Calculated properties

Crystal	Case	Functional	Remark	Potential energy relative to the slab at rest and the projectile at infinity [eV]
reconstructed, unterminated β-Si<sub>3</sub>N<sub>4</sub>(0001) slab	one impact of a neutral 25 eV H atom, incident along the normal, aimed at a point 0.1 Å from the highest Si atom, on a line that passes 0.10 Å from Si 0.6 Å below the top and 1.66 Å from N at the top, slab at 0 K, at the moment of the greatest force on the projectile	r2SCAN+rVV10 on r2SCAN geometries	not checked against measurements; the pseudopotentials make the closest collision's repulsion too low; one trajectory, not a mean	23.91